Calculated properties

CrMoO$_{6}$ (space group P4mm, No. 99)
functional: SevenNet-0 (machine-learned potential)
lowest optical phonon at the zone centre (negative if imaginary): -195.8 cm⁻¹

wurtzite indium monoarsenide (space group P6$_{3}$mc, No. 186)
functional: SevenNet-0 (machine-learned potential)
lowest optical phonon at the zone centre (negative if imaginary): 43.98 cm⁻¹

WO3 (space group P4/nmm), +1.5% biaxial strain in the (001) plane, other dimensions held
functional: PET-OMat-S (machine-learned potential)
remark: doubtful: the result may have an error that comes from the set-up or the analysis
lowest optical phonon at the zone centre (negative if imaginary): -133.0 cm⁻¹

Ti$_{3}$SiO$_{4}$ (space group Imm2, No. 44)
functional: GFN1-xTB (tight binding)
lowest optical phonon at the zone centre (negative if imaginary): -141.7 cm⁻¹

Hg$_{6}$S$_{2}$Se$_{3}$Te (space group P3m1, No. 156)
functional: DFT (LDA)
lowest optical phonon at the zone centre (negative if imaginary): 14.80 cm⁻¹

germanium(II) sulfide, nanosheet
functional: DFT (LDA)
lowest optical phonon at the zone centre (negative if imaginary): -37.65 cm⁻¹

SnGeSiN4 (space group Pm)
functional: PET-OMAD-S+D3(BJ) (machine-learned potential)
lowest optical phonon at the zone centre (negative if imaginary): 84.50 cm⁻¹

nickel monosilicide (space group Pmmn, No. 59), +2.4% biaxial strain in the (010) plane
functional: SevenNet-0 (machine-learned potential)
remark: doubtful: it relaxed to a cell whose proportions differ from the given one's by over 8%
lowest optical phonon at the zone centre (negative if imaginary): 146.0 cm⁻¹

MgBi (space group P-6m2, No. 187), -1% biaxial strain in the (0001) plane
functional: DFT-PBEsol
lowest optical phonon at the zone centre (negative if imaginary): 109.5 cm⁻¹

Cd$_{2}$AgZn (space group Fm-3m, No. 225)
functional: DFT-PBE
lowest optical phonon at the zone centre (negative if imaginary): 86.36 cm⁻¹

HfSiC$_{2}$ (space group P-4m2, No. 115)
functional: RPBE
lowest optical phonon at the zone centre (negative if imaginary): 218.8 cm⁻¹

Ga$_{3}$Al$_{3}$As$_{5}$Sb (space group P3m1, No. 156)
functional: SevenNet-l3i5 (machine-learned potential)
lowest optical phonon at the zone centre (negative if imaginary): 35.99 cm⁻¹

aluminium nitride
functional: DFT-PBEsol
lowest optical phonon at the zone centre (negative if imaginary): 235.4 cm⁻¹
mean electronic relative permittivity: 4.564
long-wavelength refractive index (mean over directions): 2.136
birefringence (extraordinary less ordinary index): 0.054
experiment: electronic permittivity 4.6, refractive index 2.2

gamma-trisilicon tetranitride
functional: DFT-PBE
lowest optical phonon at the zone centre (negative if imaginary): 304.6 cm⁻¹
mean electronic relative permittivity: 5.292
experiment: Si3N4 (phase not stated): electronic permittivity 4

Au$_{4}$In$_{7}$Bi (space group Amm2, No. 38)
functional: RPBE
lowest optical phonon at the zone centre (negative if imaginary): 26.85 cm⁻¹

Sc$_{3}$Y$_{2}$N$_{5}$ (space group I4/mmm, No. 139)
functional: PET-OMAD-S (machine-learned potential)
lowest optical phonon at the zone centre (negative if imaginary): 126.4 cm⁻¹

BiNbSe4 (space group Cmmm)
functional: MACE-MPA-0 (machine-learned potential)
lowest optical phonon at the zone centre (negative if imaginary): -77.15 cm⁻¹

Mg2BePAs (space group P3m1)
functional: PET-OMAD-S (machine-learned potential)
lowest optical phonon at the zone centre (negative if imaginary): 112.5 cm⁻¹

AlBP$_{2}$ (space group P3m1, No. 156)
functional: PET-MAD-S 1.6 (machine-learned potential)
lowest optical phonon at the zone centre (negative if imaginary): 140.8 cm⁻¹

MoO3-II (space group P21/m), +1.6% uniaxial strain along [010], other dimensions held
functional: rVV10
lowest optical phonon at the zone centre (negative if imaginary): 92.35 cm⁻¹

2H-elemental silicon, +3.6% biaxial strain in the (0001) plane
functional: DFT-PBEsol
lowest optical phonon at the zone centre (negative if imaginary): 93.24 cm⁻¹

TiW (space group Cmmm, No. 65)
functional: DFT-PBE
lowest optical phonon at the zone centre (negative if imaginary): 145.6 cm⁻¹

titanium monosilicide (space group Cmmm, No. 65), -2.4% uniaxial strain along [001]
functional: DFT-PBE
lowest optical phonon at the zone centre (negative if imaginary): 129.8 cm⁻¹

gallium mononitride, +2.4% uniaxial strain along [1-100]
functional: optB88-vdW
lowest optical phonon at the zone centre (negative if imaginary): 130.5 cm⁻¹